DFT results

Si-I, Mn at a substitutional site (MnSi), net magnetization 4 μB (q = -1), 5 μB (q = -2); DD-r²SCAN + one-dimensional multiphonon theory with HSE06 coupling (remark: such values missed their lab check badly, and real capture can be far faster); direct MPE electron capture cross section at 300 K (initial charge -1): 1.2e-17 cm²
monoclinic ZrO2, Zr-site Rh (RhZr), net magnetization 3 μB (q = +2), 2 μB (q = +1); r²SCAN + one-dimensional multiphonon theory with HSE06 coupling (remark: the same atoms are lower as another defect; the host also self-traps holes; other routes probably dominate; such values missed their lab check badly, and real capture can be far faster); direct nonradiative multiphonon hole capture cross section at T = 300 K, initial charge state +1: 7.4e-22 cm²